Computed values

Q: What does LDA give for the CoCu₄Ni (010) surface (Cm, #8) (film thickness 4.9 Å)?
A: The density of states within about 0.2 eV of the Fermi level is 0.859 states/eV per atom, the spin polarisation near the Fermi level is -63.35 % and the largest spin moment on one atom is 1.705 μB.

Q: What does HSE12s give for a neutral P vacancy in Ti4C2SbP (P-6m2) (32-atom cell)?
A: The density of states within about 0.4 eV of the Fermi level is 0.410 states/eV per atom.

Task: estimate the PET-OMAD-S (machine-learned potential) result for lead substituting for arsenic (Pb_As) (site 3 of 3) in As₄Ca₂NbNi₃ (C222, #21) (1 out of 12).
Answer: substitution energy 2.10 eV

Task: estimate the PET-OMat-S (machine-learned potential) result for iron substituting for cobalt (Fe_Co) (8-fold site) in Co₅Si₃ (P6₃/mcm, #193) (1 out of 20).
Answer: substitution energy 0.20 eV

Q: What does PBEsol give for Fe4NiAl5 (P4/mmm)?
A: The net moment is 0.23 μB/atom.

Task: estimate the r2SCAN+rVV10 result for Ge₂NiTi (P4/nmm, #129).
Answer: computed band gap 0.00 eV

Q: What does PBEsol give for phosphorus substituting for oxygen (P_O) (site 1 of 4) in lead tetraborate (PbB₄O₇) (Pmn2₁, #31) (1 out of 28)?
A: The computed gap between filled and empty levels is 0.384 eV.

Q: What does PBEsol give for a neutral Po vacancy in NiPo (P63/mmc) (32-atom cell)?
A: The density of states within about 0.4 eV of the Fermi level is 0.663 states/eV per atom.

Q: What does PBEsol give for the La₅SiTe₄ (110) surface (I4/m, #87) (film thickness 14.2 Å)?
A: The density of states within about 0.2 eV of the Fermi level is 0.566 states/eV per atom.

Q: What does r2SCAN give for BrF₃K₂Pd (Amm2, #38)?
A: The volume is 20.1 Å³/atom.

Task: estimate the MS-PBEl result for tantalum substituting for niobium (Ta_Nb) (site 1 of 2) in Mo₄Nb₃Ti (Pmmm, #47) (1 out of 12) (remark: doubtful: it includes the strain energy of another functional's geometry).
Answer: substitution energy -0.09 eV

Task: estimate the r2SCAN result for chalcopyrite BCuSe₂.
Answer: computed widest gap near the Fermi level 1.715 eV and computed gap between filled and empty levels 1.715 eV

Task: estimate the r2SCAN result for zinc substituting for germanium (Zn_Ge) in D019 GeMn₃ (1 out of 6).
Answer: substitution energy 0.40 eV

Task: estimate the PET-OMAD-S (machine-learned potential) result for Ir₄PdTi₁₁ (Immm, #71) (near pair).
Answer: interaction energy of the pair (negative for attraction) 0.245 eV

Q: What does HSEsol give for a two-dimensional structure of IrNiSe₄ (C2/m, #12) (2-layer stack)?
A: The density of states within about 0.2 eV of the Fermi level is 0.424 states/eV per atom.

Q: What does HSE06 give for a neutral Nb-on-Ti antisite in Nb2TiMoC4 (I-4m2) (32-atom cell, from the pure elements) (remark: doubtful: it includes the strain energy of another functional's geometry)?
A: The defect formation energy is 0.75 eV.

Q: What does LDA give for a neutral Zn vacancy (site 1 of 4) in Hg2Zn4S3Se3 (P1) (24-atom cell, from the pure elements) (remark: doubtful: it includes the strain energy of another functional's geometry)?
A: The defect formation energy is 3.48 eV.

Task: estimate the PBEsol result for a (001) slab of Pd₂Ti (thickness ≈ 9 Å, Au substituted for the outermost Pd).
Answer: density of states within about 0.2 eV of the Fermi level 0.966 states/eV per atom

Q: What does HSE06 give for the (010) surface of Ti3InN (C2/m) (8.3 Å film)?
A: The computed band gap is 0.00 eV.

Q: What does PBEsol give for the neutral boron interstitial (Bᵢ) in PdRh₂ (P3̄m1, #164) (palladium-rich, 27 atoms/cell)?
A: The defect formation energy is -0.39 eV.

Q: What does HSE06 give for bismuth substituting for cadmium (Bi_Cd) in cadmium indate (CdIn₂O₄) (I4₁/amd, #141) (1 out of 4)?
A: The computed widest gap near the Fermi level is 1.856 eV and the computed gap between filled and empty levels is 0.000 eV.

Task: estimate the PBEsol result for CrMoRu₆ (P6̄m2, #187).
Answer: computed band gap 0.00 eV

Q: What does HSE06 give for NiTaO4 (I41md)?
A: The computed band gap is 2.38 eV.

Task: estimate the r2SCAN+D3(BJ)-ATM result for a neutral vacancy on the phosphorus sublattice (V_P) in AlAsInP (I2₁2₁2₁, #24) (32-atom supercell) (remark: doubtful: the moment doesn't fit the electron count, so bands are partly filled on this k-mesh).
Answer: computed widest gap near the Fermi level 0.573 eV and computed gap between filled and empty levels 0.000 eV